DFT results

Within r2SCAN+D3(BJ), Ca₄H₂F₂Br₃Cl (space group Fmm2, #42) is found to have an incompressibility of 31 GPa.
Within MACE-MPA-0 (machine-learned potential), Ba₄PBiO (space group I4mm, #107) is found to have an incompressibility of 34 GPa.
PdZn₅ (space group Amm2, #38) was studied in MACE-MPA-0 (machine-learned potential), where its incompressibility equals 82 GPa.
Within r2SCAN meta-GGA, Mg6TeSe5 (space group C2/m) is found to have an incompressibility of 62 GPa.
Sr₄MgZnSb₄ (space group Cm, #8) was studied in GGA-PBEsol, where its incompressibility equals 35 GPa.
Within r2SCAN meta-GGA, Cs2CaZn2Se2S2 (space group C2/m) is found to have an incompressibility of 28 GPa.
Within PET-MAD-S 1.6 (machine-learned potential), Sc₃IrGa₅ (space group P6̄2m, #189) is found to have an incompressibility of 97 GPa.
Within MACE-MPA-0 (machine-learned potential), BaAg₂Al (space group P6₃/mmc, #194) is found to have an incompressibility of 38 GPa.
VB₃ (space group C2/m, #12) was studied in PET-OMat-S (machine-learned potential), where its incompressibility equals 257 GPa.
Within MACE-MPA-0 (machine-learned potential), V3Ru2 (space group P4/mmm) is found to have an incompressibility of 233 GPa.
Co₂Pd₂Ni₅ (space group C2/m, #12) was studied in SevenNet-0 (machine-learned potential), where its incompressibility equals 214 GPa.
HfMnIrRh (space group F4̄3m, #216) was studied in GGA-PBEsol, where its incompressibility equals 210 GPa.
Within MACE-MPA-0 (machine-learned potential), SrTeO4 (space group P2/c) is found to have an incompressibility of 85 GPa.
Within MACE-MPA-0 (machine-learned potential), cubic Sr₂NiMoO₆ is found to have an incompressibility of 145 GPa.
Ta₂Co₃Ni₃Al₄ (space group I4/mmm, #139) was studied in MACE-MPA-0 (machine-learned potential), where its incompressibility equals 183 GPa.
Within GGA-PBEsol, SrSb₂O₆ (space group C2/m, #12) is found to have an incompressibility of 87 GPa.